Calculated properties

Task: estimate the PET-OMat-S (machine-learned potential) result for an orthorhombic ordered Hf0.5Ti0.5GeSi(110) slab (space group F222) (10.7 Å film).
Answer: surface energy 1.7 J/m²

Task: estimate the LDA result for rhombohedral GaBNSb (space group R3m).
Answer: density of states within about 0.4 eV of the Fermi level 0.123 states/eV per atom

Q: What does PBE+D3(BJ) give for an atomically thin sheet of monoclinic NbTaPdS6 (space group Cm) (1 layer)?
A: The cleavage energy is 0.5 J/m².

Q: What does vdW-DF-C09 give for the (010) facet of orthorhombic ditantalum pentoxide (Ta2O5) (space group Pmmn) (19.5 Å film)?
A: The electron affinity is 4.7 eV.
When Ta2O5 (phase not stated) is measured, the electron affinity is 3.3 eV.

Q: What does PBEsol give for orthorhombic BiAgTeCl2 (space group Cmcm)?
A: The volume is 28 Å³ per atom.

Task: estimate the LDA result for Ga4AlP5 (space group R3m).
Answer: bulk modulus 90 GPa

Q: What does PBEsol give for rhombohedral GaBN2 (space group R3m)?
A: The volume is 9 Å³ per atom.

Q: What does PBEsol give for C substituting for N in wurtzite GaN (space group P63mc) (1 in 18)?
A: The lattice constant a is 3.183 Å, the lattice constant c is 5.209 Å, the mean distance from the doped site to its 4 nearest neighbours is 1.952 Å and the change in volume per atom is 0.603 %.